Calculations on Al4InAs5 (space group P21, monoclinic) with r2SCAN+rVV10 yield a ρ of 4.19 g cm⁻³, an energy above the convex hull of competing phases of 3 meV per atom and a cohesive energy of 3.85 eV atom⁻¹.
Calculations on Rh3Li2As (space group R-3m, rhombohedral) with r2SCAN yield a ρ of 7.22 g cm⁻³, an energy above the convex hull of competing phases of 160 meV per atom, a cohesive energy of 4.03 eV atom⁻¹ and a N(EF) of 0.60 per eV per atom.
Calculations on Sc3Pt8Ga19 (space group P63/mmc) with r2SCAN yield a ρ of 9.93 g cm⁻³, an energy above the convex hull of competing phases of 14 meV per atom, a cohesive energy of 4.42 eV atom⁻¹ and a N(EF) of 0.37 per eV per atom.
With r2SCAN+rVV10, we obtain for BaGe2PN5 (space group Pna21, orthorhombic) a total magnetic moment per atom of 0.00 μB per atom.
Calculations on WV2Sr3O9 (space group P4/mmm, tetragonal) with r2SCAN yield an energy width ΔE of the transparent range above the lowest plasmon resonance of 0.25 eV, a chroma √(a*² + b*²) of 22, a CIE L* of 46, a redness (a*) of -5, a b* component in CIE L*a*b* color space of 21 and a lowest of the three principal plasma energies of 2.36 eV.
With r2SCAN+rVV10, we obtain for GeIrSe (space group P21/c, monoclinic) a theoretical band gap of 0.35 eV.
Calculations on Si11As4 (space group P-4m2, tetragonal) with r2SCAN yield a theoretical band gap of 0.67 eV.
With r2SCAN, we obtain for Bi2Ir3S2 (space group R-3m, rhombohedral) a V/N of 19.8 Å³/atom.